{"formula": "monoclinic PtSBr₂", "sg": "P2₁/m", "case": "under biaxial strain of +1% in the (100) plane", "xc": "DFT-LDA", "strain energy per atom [meV/atom]": 0.806, "mean in-plane stress σ∥ (positive = tensile) [GPa]": 0.573}
{"formula": "B3 beryllium selenide", "case": "under biaxial strain of -2.4% in the (111) plane", "xc": "SevenNet-l3i5 (machine-learned potential)", "strain energy per atom [meV/atom]": 11.03, "mean in-plane stress σ∥ (positive = tensile) [GPa]": -4.321}
{"formula": "cubic HfRuIrAl", "sg": "F4̄3m", "case": "+2% [111] uniaxial strain, lateral dimensions fixed", "xc": "DFT-LDA", "strain energy per atom [meV/atom]": 6.915, "applied uniaxial stress (σ > 0 for tension) [GPa]": 7.520}
{"formula": "cubic gallium antimonide", "case": "under +0.75% shear between [110] and [001]", "xc": "r2SCAN meta-GGA", "strain energy per atom [meV/atom]": 0.219, "shear stress [GPa]": 0.317}
{"formula": "trigonal Zn₂Cd₄SeTe₅", "sg": "P3m1", "case": "under biaxial strain of -1.5% in the (0001) plane", "xc": "r2SCAN meta-GGA", "strain energy per atom [meV/atom]": 3.672, "mean in-plane stress σ∥ (positive = tensile) [GPa]": -1.250}
{"formula": "pseudocubic Si3P4", "sg": "P-43m", "case": "+1.5% biaxial strain in the (110) plane", "xc": "vdW-DF", "strain energy per atom [meV/atom]": 4.234, "mean in-plane stress σ∥ (positive = tensile) [GPa]": 2.247}
{"formula": "Cu2CdSiS4", "sg": "Pmn21", "case": "+0.75% uniaxial strain along [010]", "xc": "DFT (PBEsol)", "strain energy per atom [meV/atom]": 0.269, "applied uniaxial stress (σ > 0 for tension) [GPa]": 0.616}
{"formula": "Ga4SiO8", "sg": "C2/m", "case": "+1.5% biaxial strain in the (001) plane", "xc": "DFT (PBEsol)", "strain energy per atom [meV/atom]": 4.831, "mean in-plane stress σ∥ (positive = tensile) [GPa]": 4.880}
{"formula": "1T-tin(IV) selenide", "case": "under +1.12% shear between [112̄0] and [0001]", "xc": "DFT-LDA", "strain energy per atom [meV/atom]": 0.105, "shear stress [GPa]": 0.114}
{"formula": "cubic Ti₆PdPt", "sg": "Pm3̄", "case": "under biaxial strain of +2.25% in the (110) plane", "xc": "EAM (force field)", "strain energy per atom [meV/atom]": 6.615, "mean in-plane stress σ∥ (positive = tensile) [GPa]": 2.661}
{"formula": "monoclinic BiSBr (bismuth sulfide bromide)", "sg": "P2₁/m", "case": "under biaxial strain of -1.6% in the (100) plane", "xc": "MACE-MPA-0+D3(BJ) (machine-learned potential)", "strain energy per atom [meV/atom]": 2.408, "mean in-plane stress σ∥ (positive = tensile) [GPa]": -0.808}
{"formula": "Ba3LaO4", "sg": "C2/m", "case": "-1.5% biaxial strain in the (001) plane", "xc": "SevenNet-0 (machine-learned potential)", "strain energy per atom [meV/atom]": 3.060, "mean in-plane stress σ∥ (positive = tensile) [GPa]": -1.602}
{"formula": "Ca2LaTaO6", "sg": "R-3", "case": "+0.8% biaxial strain in the (0001) plane", "xc": "MACE-MPA-0 (machine-learned potential)", "strain energy per atom [meV/atom]": 1.667, "mean in-plane stress σ∥ (positive = tensile) [GPa]": 2.215}
{"formula": "tetragonal ordered CuIn₀.₅Ga₀.₅Te₂", "sg": "I4̄2m", "case": "under biaxial strain of +1.5% in the (001) plane", "xc": "r²SCAN+D3(BJ)-ATM+SOC", "strain energy per atom [meV/atom]": 2.600, "mean in-plane stress σ∥ (positive = tensile) [GPa]": 0.956}
{"formula": "half-Heusler titanium cobalt antimonide", "case": "[110] axis strained uniaxially by -1%", "xc": "rSCAN", "strain energy per atom [meV/atom]": 1.166, "applied uniaxial stress (σ > 0 for tension) [GPa]": -2.090}
{"formula": "spinel cadmium indate", "case": "biaxially strained by +2.4% in the (111) plane, cell otherwise fixed", "xc": "r2SCAN meta-GGA", "strain energy per atom [meV/atom]": 15.98, "mean in-plane stress σ∥ (positive = tensile) [GPa]": 7.272}